At the LAK on r²SCAN geometries level, an O atom (bonded to 3 In; 2.01 Å from the defect) at interstitial H (charge -1; as a hydroxyl; nearest metals Zn at 2.4 Å, Zn at 2.6 Å, In at 2.8 Å, Zn at 3.2 Å and In at 3.3 Å) in amorphous InGaZnO4 of low density (5.53 g/cm³) (remark: such values missed their lab check; a learned potential made the glass; metals trap two of the electrons, and in HSE06 such forms are almost never as stable as charge +1) shows a ¹⁷O NMR quadrupolar coupling parameter C_Q of 4.24 MHz.
At the r²SCAN-D4/SMD//B3LYP-D4 with no outer waters level, [Ni(H$_2$O)$_6$]²⁺ + C$_2$H$_2$N$_3$⁻ = [Ni(C$_2$H$_2$N$_3$)(H$_2$O)$_5$]⁺ + H$_2$O (aqueous) (ligand, in any protonation state: 1,2,4-triazole) (remark: the same calculation in ωB97M-V/SMD missed its lab check; the method's mean absolute error on like measurements is 8.8 log units) shows a binding constant expressed as log10 K at 25 °C of 11.8.
At the r²SCAN level, Ni on Si's site at the Frank partial of interstitial type in Si in Fd-3m (Burgers vector 1/3⟨111⟩, line along ⟨110⟩, fault plane (111), core structure: 5/7 ring, with every atom fourfold, one defect per 15.4 Å of line) (remark: not checked against measurements) shows a Fermi level above the bulk VBM at which the defect in the bulk changes between charge states +1 and 0 of 0.09 eV and a Fermi level above the bulk VBM at which the defect in the bulk changes between charge states 0 and -1 of 0.42 eV.
According to r²SCAN+rVV10, an isolated slab with 8 metal-atom layers built from bulk ferroelectric Pca21 Hf$_{0.5}$Zr$_{0.5}$O$_2$ in the (101) orientation (polarization along the c axis, alternating Hf/Zr layers, bare surfaces) (remark: this method missed its lab check) has an interlayer relaxation between cation layers 7 and 8 relative to the bulk (numbered from the positive polar surface) of -11.8 %.
According to CCSD(T)//ωB97X-D3(BJ), gaseous SiFCl2Br (name: bromodichlorofluorosilane) (remark: not checked against measurements) has an electron affinity (adiabatic) of 0.72 eV and an anion vertical detachment energy of 2.74 eV.
At the harmonic transition-state theory on r²SCAN+rVV10//rev-vdW-DF2 level, SiH$_2$I$_2$(ads) → SiH$_2$I(ads) + I(ads) on Si-terminated IrSi(011) (axes b < a < c) (remark: the same calculation in rev-vdW-DF2 missed its lab check on barriers; it probably has a faster way to split; the saddle is mainly another motion than the bond's breaking; further bonds break past the saddle) shows a log10 of the rate constant of the forward reaction in s⁻¹ at 200 °C of 9.5, a log10 of the rate constant of the forward reaction in s⁻¹ at 300 °C of 10.0, a log10 of the rate constant of the forward reaction in s⁻¹ at 400 °C of 10.3, a log10(k$_{rev}$/s⁻¹) at 300 °C, per site at unit coverages of -8.8 and a log10 of the reaction probability per gas-surface collision at 300 °C of -0.1.
At the rev-vdW-DF2 level, the reaction cyclo[C(CF3)CHC(CF3)OSiO]* → SiOC(CF3)(CHC(CF3)(O))* on Ir(211) (remark: this method missed its lab check) shows a forward activation barrier from the adsorbed reactant of 0.52 eV.
According to vdW-DF2, O$_3$/Pt(111), clean surface (coverage 0.94 per nm², reacted: split into O2 (on Pt) and O (on Pt), 1 O-O bond opened) (remark: the same calculation in r2SCAN+rVV10 missed its lab check; other products may be lower) has a reactive adsorption energy relative to the gas-phase molecule (negative = exothermic) of -3.45 eV.
At the PBEsol on r²SCAN+rVV10 geometries level, a vacuum-separated HfO$_2$ (010) slab containing 6 cation layers and constructed from the monoclinic structure (space group P21/c) (double-sided HCl adsorption, 1 per side per 26 Å² cell) (remark: not checked against measurements) shows a surface energy (mean of both faces, relative to the crystal and free HCl at 0 K) of 0.74 J m⁻², a total energy referenced to the bulk monoclinic (P21/c) crystal and isolated HCl molecules at T = 0 K of 202.3 meV per cation and an adsorption energy per HCl relative to the bare film (negative if favorable) of -1.217 eV.
According to RPBE//r²SCAN+rVV10, the reaction HfCl4 → HfCl3* + Cl* (with further changes of bonds) on bare Pnma-NiSi(010) (b < a, c) (1.13 nm² supercell) (remark: r2SCAN+rVV10 missed its lab check on barriers; includes a rearrangement of the surface; the slab has a lower form) has an activation energy from the adsorbed state of 0.13 eV.
According to transition-state theory on ωB97M-V//r²SCAN+rVV10, the reaction O-H* + MoO2Cl2 → O-MoO2Cl* + HCl at a full inhibitor layer of methanesulfonic acid (bound by MeSO3H + OH* → CH3SO3* + H2O; 3.4 per nm²) on OH-terminated amorphous SiO$_2$ (4.1 OH nm⁻²) (1.45 nm² supercell, gas pressure 10 Pa) (remark: not checked against measurements; one patch of a glass that a learned potential made; the slab has a lower form; with estimated vibrations) has a base-10 logarithm of the per-site net rate in s⁻¹ at 250 °C, assuming no competing reactions of -14.9, a base-10 logarithm of the per-site net rate in s⁻¹ at 400 °C, assuming no competing reactions of -11.7 and a base-10 logarithm of the per-site net rate in s⁻¹ at 550 °C, assuming no competing reactions of -9.6.
At the GGA-PBEsol level, the Σ51 (551)[1-10] symmetric tilt grain boundary in rock-salt TiC (remark: not checked against measurements) shows an E$_{GB}$ of 1.871 J m⁻².